Computed values

r2SCAN gives interstitial O in a stack of monoclinic ZrO2(010) between TiN(001) electrodes (4.1 Å inside the electrode from interface 1, 9.2×10¹³ per cm²) (remark: one site in one model; the defect moves or rebonds away from this site; only metastable here; only its sign was checked against measurements) a shift of the metal/oxide barrier for electrons (positive toward higher effective work function) of 0.02 eV.

rev-vdW-DF2 predicts that the (011) surface of HfSi (Pnma) (outer planes as cut: Hf2/Hf2/Si2/Si2 at depths of 0.0/0.8/1.6/2.2 Å, axes: 6.9 × 3.8 × 5.2 Å) (remark: not checked against measurements) has a WF of 4.13 eV.

HSE06 ΔSCF on r2SCAN+rVV10 geometries predicts that a C atom (bonded to 3 H and C; one of 4 alike) of intact adsorbed Hf(NEtMe)4 on clean α-Al2O3(0001) (at a coverage of 0.73/nm²) (remark: its lab check passed, but had no case like this) has an E_B(C 1s) (adsorbate-free surface E_vac = 0, calibrated to one experimental line) of 289.60 eV.

harmonic transition-state theory on rev-vdW-DF2 gives the reaction Ir(EtCp)(chd)* → Ir(cyclo[CH2CHCHCHCHCH])(EtCp)* + H* on Ir(211) (chd: 1,3-cyclohexadiene) (remark: this method missed its lab check on barriers; DFT didn't follow the whole path) a log10 of the forward rate coefficient in s⁻¹ at 200 °C of 11.3, a log10 of the forward rate coefficient in s⁻¹ at 300 °C of 11.5, a log10 of the forward rate coefficient in s⁻¹ at 400 °C of 11.7, a lg(k_rev/s⁻¹) at 300 °C, site-normalised, unit coverages of -0.4 and a log10 of the fraction of gas-phase collisions with the surface that lead to reaction at 300 °C of 0.0.

transition-state theory on r2SCAN+rVV10 predicts that tris(dimethylamino)silane adsorbed on amorphous Si3N4 with 4.3 NH2 and 4.3 NH per nm² (1.16 nm² cell, gas at 10 Pa) (remark: not checked against measurements; one patch of a glass that a learned potential made; the reference surface relaxed to a lower form; the slab has a lower form) has a log10 of the equilibrium fractional coverage by the intact molecule at 250 °C, ignoring reactions of -7.4.

r2SCAN+rVV10 predicts that polar orthorhombic (Pca21) HfO2 with Fe on 18.8% of the cation sites and compensating vacancies on 4.69% of the O sites (stress-free, one quasi-random Hf26Fe6O61 cell, single domain, axis 1 the long one and 3 along the polarization as counted from fluorite) (remark: not checked against measurements) has a C44 of 68 GPa, a C55 of 54 GPa and a C66 of 98 GPa.

CCSD(T)//ωB97X-D3(BJ) predicts that the CClBrI⁺ + F + 2e⁻ channel in electron ionization of gaseous CFClBrI has a 0 K thermochemical limit for the reaction of 12.11 eV.

r2SCAN+rVV10 on rescaled r2SCAN geometries predicts that a neutral zirconium monovacancy (V_Zr) in zirconium silicide ZrSi2 (Cmcm, no. 63) (Zr chemical potential set to that of the pure element) (remark: not checked against measurements) has an energy of formation of 3.74 eV.

transition-state theory on r2SCAN+rVV10 predicts that one Ne atom in amorphous Nb2O5 (at one cell's bottleneck, in a ring of 6 Nb and 6 O atoms, centred 2.04 Å from the nearest atom of the undisturbed glass, closest contact Ne to O 2.56 Å) (remark: not checked against measurements; a learned potential made the glass; bonds of the glass change; uncertain by an order of magnitude or more; a real film may be far more permeable) has a log10 of that cell's dilute-gas permeability in mol/(m s Pa) at 25 °C of -17.0, a log10 of that cell's dilute-gas permeability in mol/(m s Pa) at 200 °C of -15.8 and a log10 of that cell's dilute-gas permeability in mol/(m s Pa) at 400 °C of -15.2.

RPBE//rev-vdW-DF2 predicts that the reaction CHNH2* → NH2* + CH* on Si-terminated C54-TiSi2(111) has an E_a from the adsorbed reactant of 1.13 eV.

r2SCAN+rVV10 with HSE06 band edges gives tungsten-site barium (Ba_W) in 2H-WS2 (P6_3/mmc, no. 194) (at the chemical-potential limit giving the lowest formation energy, Δμ(Ba) = -4.69 eV, Δμ(W) = -2.36 eV (elemental references)) (remark: the defect may not keep this charge in a larger cell; not checked against measurements) a defect formation energy at the valence band maximum (q = +2) of 8.55 eV.

r2SCAN+rVV10 gives the removal of one surface atom as AsCl3(g) on Cl-adsorbed GaAs(110) (θ = 8.9 Cl/nm², initially adsorbate-free surface) (simulation cell with a 1.35 nm² cross-section parallel to the surface) (remark: not checked against measurements; a rebuilt layer, which a real surface needn't reach; an upper bound) a lowest removal energy found among the sites, with any ligands supplied by the surface of 3.43 eV.

HSE06 predicts that wurtzite Al0.67Sc0.33N with Si on 18.8% of the cation sites and compensating vacancies on 6.25% of the cation sites (stress-free, one quasi-random Al20Sc16Si9N48 cell) (remark: this method missed its lab check) has a calculated energy band gap (counting any defect levels) of 3.32 eV.

rev-vdW-DF2 predicts that the reaction N2H4* → 2 NH2* on Mo/N-terminated β-Mo2N(001) has a stretched N–N distance of the dissociating bond in the transition state of 1.76 Å, an absolute value of the transition-state imaginary frequency, frozen slab of 551 cm^-1, a net Bader charge on the adsorbate in the activated complex of -0.16 e and a ZPE difference between transition state and initial state of -0.09 eV.

r2SCAN + a Boltzmann size-effect model gives the calcium palladium phosphide CaPd2P2 (I4/mmm, no. 139) (J ∥ [1-10] on (111), single crystal, Fuchs-Sondheimer-type diffuse surfaces with p = 0) (remark: not checked against measurements; its bulk resistivity comes from a calculation that missed its lab check) an electrical resistivity at T = 295 K for a square cross-section interconnect line with 5 nm width of 68.8 μΩ cm, an electrical resistivity at T = 295 K for a square cross-section interconnect line with 10 nm width of 50.3 μΩ cm and an electrical resistivity at T = 295 K for a square cross-section interconnect line with 20 nm width of 40.6 μΩ cm.

r2SCAN-D4/SMD//B3LYP-D4 predicts that acid hydrolysis of the Si–N bond in the silicon nitride cluster model Si(OH)3-NH2 by H3O⁺ in aqueous solution (6 added explicit waters, c(etchant) = 1 mol/L, along the associative path) (remark: this method missed its lab check; the change with temperature is unreliable; ωB97M-V's Si-N barriers are far below those from measured etch rates) has a log₁₀(k_TST/s⁻¹) per bond (80 °C, [etchant] = 1 M) of 9.7 and a log₁₀(k_TST/s⁻¹) per bond (160 °C, [etchant] = 1 M) of 9.7.

LAK on r2SCAN geometries gives an O atom (bonded to 2 In and 2 Zn; 3.05 Å from the defect) at an O vacancy holding one H (charge +1; as H on metal; the missing O was bonded to 1 In, 1 Ga and 1 Zn; nearest metals Zn at 1.8 Å, Ga at 2.0 Å, In at 2.7 Å, Zn at 3.3 Å and Zn at 3.4 Å) in amorphous oxide with a metal composition of In:Ga:Zn = 5:1:6 (remark: such values missed their lab check; a learned potential made the glass) a ¹⁷O QCC (C_Q) of 2.35 MHz.

r2SCAN+rVV10 predicts that bis(ethylcyclopentadienyl)ruthenium adsorbed on a full inhibitor layer of trimethoxy(phenyl)silane (bound by SiPh(OMe)3 + H* → SiC8H11O2* + CH4O; 2.1 per nm²), less one molecule per cell, on amorphous SiO2 with 4.1 OH per nm² (1.45 nm² cell) (remark: not checked against measurements; one patch of a glass that a learned potential made; the reference layer relaxed to a lower form; the slab has a lower form) has an E_ads of the molecule (negative = bound) of -0.95 eV.

harmonic transition-state theory on optB88-vdW//rev-vdW-DF2 predicts that CH3CH(CH3)CH3* dissociation to CH3C(CH3)CH3* + H* at the (10-11) surface of ruthenium (remark: the same calculation in rev-vdW-DF2 missed its lab check on barriers) has a log10 of the forward rate coefficient in s⁻¹ at 200 °C of 5.4, a log10 of the forward rate coefficient in s⁻¹ at 300 °C of 6.6, a log10 of the forward rate coefficient in s⁻¹ at 400 °C of 7.4, a lg(k_rev/s⁻¹) at 300 °C, site-normalised, unit coverages of 6.8 and a log10 of the fraction of gas-phase collisions with the surface that lead to reaction at 300 °C of -3.2.

B3LYP-D4/C-PCM predicts that the fifth transition state in the aqueous cleavage of the Si-N bond of Si(NH2)2(OH)-NHSiH3 (a cluster model of silicon nitride) by HF with HCl (3 further explicit waters, etchant at 1 mol/L, its parts already together, associative path; at this point: Si-N breaks) has a Si–N distance to the leaving group of 2.879 Å and a magnitude of the imaginary vibrational frequency of 116 cm^-1.

r2SCAN+rVV10//rev-vdW-DF2 gives the reaction Mo((CH3)3CN)2(N(CH3)2)2* → Mo(CH3C(CH2)(CH3)N)((CH3)3CN)(N(CH3)2)2* + H* on Mo(111) (remark: the same calculation in rev-vdW-DF2 missed its lab check) an E_a from the adsorbed reactant of 0.58 eV and an apparent activation energy relative to the gas-phase reactant of -5.00 eV.

LAK on r2SCAN geometries gives an In atom (bonded to 5 O at 2.04 to 2.32 Å) in amorphous In-Ga-Zn oxide (In:Ga:Zn = 2:2:1) (defect-free, quenched sample 6) (remark: such values missed their lab check, which had only other elements; a learned potential made the glass) a quadrupole coupling constant C_Q of ¹¹⁵In of -145 MHz.

r2SCAN predicts that cubic rocksalt (B1) Al0.67Sc0.33N with 4.17% boron substitution on the cation sublattice (fully relaxed, single Al30Sc16B2N48 SQS) (remark: the same calculation in r2SCAN+rVV10 missed its lab check) has a ΔE vs. wurtzite (B4) of 152.8 meV per formula unit.

PBEsol predicts that La,Al-codoped polar orthorhombic (Pca2_1) HfO2 with La on 3.12% and Al on 3.12% of the cation sites and compensating vacancies on 1.56% of the O sites (zero stress, single Hf30LaAlO63 SQS, homogeneous polarization switching via Pbcm, O ions crossing the cation planes) (remark: not checked against measurements) has a polarization switching barrier of 152.5 meV per formula unit, an energy difference between the reversed and initial states at fixed dopant positions of 1.3 meV per formula unit and a c-axis spontaneous polarization, half the polarization change on switching of 68.1 μC/cm².